Simulation summary

Within HSE06 on r2SCAN geometries, an O atom (bonded to 1 In, 1 Ga and 2 Zn; 3.31 Å from the defect) at interstitial H (charge -1; as a hydroxyl; nearest metals Zn at 2.7 Å, In at 2.7 Å, In at 3.1 Å, Zn at 3.2 Å and Ga at 3.3 Å) in amorphous indium gallium zinc oxide with an atomic ratio of In:Ga:Zn = 1:4:1 (remark: such values missed their lab check; a learned potential made the glass; metals trap two of the electrons, and in HSE06 such forms are almost never as stable as charge +1) is found to have a ¹⁷O quadrupolar coupling constant C_Q of 2.46 MHz.
In-site Hf in wurtzite InN [P6_3mc] (charge state +1, free-carrier scattering neglected, defect concentration 1 × 10²⁰ cm⁻³, directionally averaged) was studied in r2SCAN + T-matrix and Boltzmann transport (remark: this method missed its lab check on dopants that give free carriers; the defect's scattering is probably a little low), where its κ_ph at T = 200 K equals 144 W/mK, its κ_ph at T = 400 K equals 68.2 W/mK and its κ_ph at T = 600 K equals 43.1 W/mK.